ScAl6GaP8 (P3m1) | mTASK | calculated direct gap Eg,dir: 3.148 eV
ZnSnSb2 (I-42d) | r2SCAN-L (remark: doubtful: the gap is so narrow that the bands may be crossed or inverted) | calculated direct gap Eg,dir: 0.078 eV; vs measured: band gap = 0.4 eV (chalcopyrite)
RbNa2Bi (Pmmn) | HSE12s | calculated direct gap Eg,dir: 0.320 eV
Y2OS2 (P21/c) | HSE06 | calculated direct gap Eg,dir: 3.707 eV
LiTaRuSi (F-43m) | GW (G0W0@r2SCAN) | calculated direct gap Eg,dir: 2.084 eV
HgB2GeO6 (R-3), under biaxial strain of -1.5% in the (11-20) plane | MS-PBEl | calculated direct gap Eg,dir: 2.603 eV
LuSbO4 (P21/c) | r2SCAN+D3(BJ) | calculated direct gap Eg,dir: 3.235 eV
PbGe3Te4 (Pm-3m) | optB88-vdW (remark: doubtful: the gap is so narrow that the bands may be crossed or inverted) | calculated direct gap Eg,dir: 0.022 eV
Al4PAsSb2 (Cm), uniaxially strained by +3% along [001], zero transverse strain | HSE06 | calculated direct gap Eg,dir: 1.641 eV | directional harmonic mean hole mass ⟨1/mh*⟩⁻¹: 0.266 mₑ | energy relative to the unstrained structure: 8.544 meV per atom | applied uniaxial stress (σ > 0 for tension): 3.599 GPa
NiGeO3 (R-3) | HSE06 (remark: doubtful: two programs disagree under PBEsol) | calculated direct gap Eg,dir: 4.986 eV
LuI3 (P63/m), +5.4% shear strain between [0001] and [11-20] | HSE06+D3 | calculated direct gap Eg,dir: 3.368 eV | directional harmonic mean hole mass ⟨1/mh*⟩⁻¹: 0.473 mₑ | energy relative to the unstrained structure: 1.621 meV per atom | tangential stress: 0.202 GPa; vs measured: unstrained LuI3 (R-3): band gap = 4.2 eV
C7H3F2N (P21/m) | HSE06+D3(BJ) | calculated direct gap Eg,dir: 4.503 eV